DFT results

Calculations on the point defect B_{Ge} in Ba2GeP2 (space group P21/c, monoclinic) (1 in 8) with B1WC yield a net magnetic moment of the simulation cell (spin only) of 0.993 Bohr magnetons and a maximum local spin moment of 0.112 Bohr magnetons.
Calculations on a neutral S vacancy (site 2 of 2) in SrCu2GeS4 (space group P3221) (24-atom cell, from the pure elements) with r2SCAN yield a defect formation energy of 2.26 eV.
Calculations on ordered In0.2Ga0.4Al0.4P (space group I-4m2, tetragonal) with optB88-vdW yield a calculated max. energy gap near E_F of 1.380 eV and a calculated electronic gap between occupied and empty levels of 1.380 eV.
With PBEsol, we obtain for the point defect B_{C} (site 4 of 5) in W2Mo2CrC5 (space group Amm2, orthorhombic) (1 in 25) a substitutional energy of 0.79 eV.
With r2SCAN+D3(BJ), we obtain for the point defect Va_{In}^{0} (site 2 of 3) in ordered In0.6Al0.4P (space group Cm, monoclinic) (30-atom cell, from the pure elements) a defect formation energy of 4.83 eV.
With SevenNet-l3i5 (machine-learned potential), we obtain for the point defect Sc_{Sb} (site 1 of 2) in hexagonal GeSb4Te7 (1 in 12) (remark: doubtful: it includes the strain energy of another functional's geometry) a substitutional energy of -2.43 eV.
Calculations on an Ir2NiO6(100) slab (space group P42/mnm, tetragonal) (6.6 Å film) with r2SCAN yield a total magnetic moment per atom of 0.25 μB/atom.
With PBEsol, we obtain for a Ge6TeSe5(010) slab (space group Cm, monoclinic) (5.9 Å film) an electron affinity of 4.10 eV.
With MACE-MPA-0 (machine-learned potential), we obtain for the point defect Va_{Al}^{0} (site 4 of 4) in ordered Ga0.375Al0.625As (space group Cm, monoclinic) (32-atom cell, from the pure elements) a defect formation energy of 3.11 eV.
With PBEsol, we obtain for the point defect H_{i}^{0} in CaB2SnO6 (space group R-3, rhombohedral) (40-atom cell) (remark: doubtful: the result may have an error that comes from the set-up or the analysis) a maximum local spin moment of 0.136 Bohr magnetons.
With MEAM (force field), we obtain for a FeCo5(110) slab (space group P4/mmm, tetragonal) (5.2 Å film) (remark: doubtful: the cell isn't fully relaxed) an E_surf of 2.24 J m-2.
With PBEsol, we obtain for the point defect Zn_{C} in monoclinic Ag2CO3 (1 in 6) a substitutional energy of 2.65 eV.
Calculations on a neutral Fe vacancy (site 3 of 4) in Fe7Ni (space group R-3m) (32-atom cell) with PBEsol yield a density of electronic states g(E) within roughly 0.4 eV on either side of the Fermi level of 1.072 states/eV per atom, a DOS spin polarization near E_F of -5.48 %, a net magnetic moment of the simulation cell (spin only) of 66.02 Bohr magnetons and a maximum local spin moment of 2.526 Bohr magnetons.
Calculations on the point defect F_{N} in zinc blende GaN (space group F-43m, cubic) (1 in 16) with r2SCAN yield a cell parameter a of 4.523 Å, an average of the 4 shortest interatomic distances from the doping site of 2.239 Å and a volumetric strain based on volume per atom of 1.642 %.
With LDA, we obtain for a neutral Cu-on-Al antisite (next to 6 Al, 3 Co and 3 Cu) in CoCuAl4 (space group P3m1) (24-atom cell, from the pure elements) (remark: doubtful: it includes the strain energy of another functional's geometry) a defect formation energy of 0.67 eV.
With r2SCAN+rVV10, we obtain for the (101) surface of NiCu4 (space group I4/mmm) (9.9 Å film) a density of electronic states g(E) within roughly 0.2 eV on either side of the Fermi level of 0.549 states/eV per atom.
Calculations on an In2Al(010) slab (space group Fddd, orthorhombic) (7.2 Å film) with HSE06 yield a calculated band gap E_g of 0.00 eV.
With HSE06, we obtain for Mg4Cd6SeS3Te6 (space group C2) a mean interatomic distance between selenium and its 4 nearest neighbouring atoms of 2.682 Å and a mean interatomic distance between sulfur and its 4 nearest neighbouring atoms of 2.592 Å.
With r2SCAN, we obtain for the point defect Pt_{Ag}^{0} (site 2 of 2) in PtPd5Ag4 (space group P4/mmm, tetragonal) (40-atom cell) a density of electronic states g(E) within roughly 0.4 eV on either side of the Fermi level of 0.810 states/eV per atom.
With r2SCAN, we obtain for a Pt3Ag2(10-11) slab (space group R-3m, rhombohedral) (4.8 Å film) a mean nearest-neighbour distance of 2.668 Å, a film thickness (nucleus to nucleus) of 4.058 Å and a minimum interatomic distance of 2.636 Å.
Calculations on a Cu2GeS2Se(010) slab (space group Imm2, orthorhombic) (22.4 Å film) with r2SCAN+D3(BJ) (remark: doubtful: it includes the strain energy of another functional's geometry) yield an E_surf of 0.59 J m-2.
Calculations on HfS2Br2 (space group C2/m) with r2SCAN+D3(BJ) yield an average volume per atom of 25.8 Å^3/atom.
Calculations on a TiSi3C4(010) slab (space group Cm, monoclinic) (7.8 Å film) with r2SCAN+D3(BJ)-ATM yield a calculated band gap E_g of 1.31 eV.
With PBEsol, we obtain for Co substituting for Ni (10-fold site) in PtPd3Ni4Si8 (space group Pm) (1 in 8) a density of electronic states g(E) within roughly 0.4 eV on either side of the Fermi level of 0.271 states/eV per atom.
With HSE06, we obtain for a Cs2WO2F4(010) slab (space group C2/m, monoclinic) (12.3 Å film) a calculated direct band gap of 4.172 eV.
Calculations on a Ga2BN2P(100) slab (space group Imm2, orthorhombic) (6.4 Å film) with r2SCAN yield an electron affinity of 3.51 eV.
Calculations on the point defect Va_{Ni}^{0} (next to 8 Ni and 2 Si) in YNi11Si (space group C2/m, monoclinic) (26-atom cell, from the pure elements) with LDA (remark: doubtful: it includes the strain energy of another functional's geometry) yield a defect formation energy of 1.85 eV.
With PBEsol, we obtain for a (10-10) film of Ti3In3Al2 (about 13 Å thick (on the ordered crystal's own axes), with Sn for the outermost Al) an E_vac − E_F of 4.14 eV.
With r2SCAN+D3(BJ), we obtain for NbTi2Sn2S10 (space group C2/m) an average interlayer distance d of 5.779 Å.
Calculations on Rh substituting for Fe in FeSn2 (space group I4/mcm) (1 in 8) with r2SCAN (remark: not the ground state) yield a density of electronic states g(E) within roughly 0.4 eV on either side of the Fermi level of 0.477 states/eV per atom, a DOS spin polarization near E_F of -19.57 %, a net magnetic moment of the simulation cell (spin only) of 15.34 Bohr magnetons and a maximum local spin moment of 2.603 Bohr magnetons.
With r2SCAN, we obtain for W3Si5Ge (space group C2) a density of 10.35 g/cm³, a mean nearest-neighbour distance of 2.563 Å, a cell parameter a of 4.622 Å, a lattice constant b of 7.990 Å, a cell parameter along the c axis of 6.644 Å and a cell angle beta (conventional cell) of 90.30 deg.
With HISS+SOC, we obtain for Ta2RuPt (space group C2/m, monoclinic) a density of electronic states g(E) within roughly 0.2 eV on either side of the Fermi level of 0.477 states/eV per atom.